First-principles data

We ran HSE on a complex of a hafnium dopant on a gallium site and a zinc dopant on a gallium site in beta-Ga₂O₃ (C2/m) (charge +1, spin 1/2, on the Ga site with 4 O at a mean 1.84 Å and the Ga site with 6 O at a mean 2.00 Å, about C1 symmetry, nucleus: Ga with 4 O at 1.81 to 1.90 Å, 1.9 Å from the atom with the most spin) (remark: the isotropic part lacks core polarization) and found that its gallium-69 hyperfine parameter along the principal axis of weakest coupling is -61.6 MHz, its ⁶⁹Ga principal hyperfine coupling constant (second largest in magnitude) is -63.2 MHz and its ⁶⁹Ga principal hyperfine coupling constant (largest in magnitude) is -65.2 MHz.
When the tungsten interstitial in zincblende AsGa (charge +2, spin 1, about C3v symmetry, nucleus: Ga with 4 As at 2.44 to 2.50 Å, 4.69 Å from the atom with the most spin, mean of 3 alike) is calculated with HSE (remark: the isotropic part lacks core polarization), the gallium-69 hyperfine parameter along the principal axis of weakest coupling is -8.23 MHz, the ⁶⁹Ga principal hyperfine coupling constant (second largest in magnitude) is -8.59 MHz and the ⁶⁹Ga principal hyperfine coupling constant (largest in magnitude) is -9.90 MHz.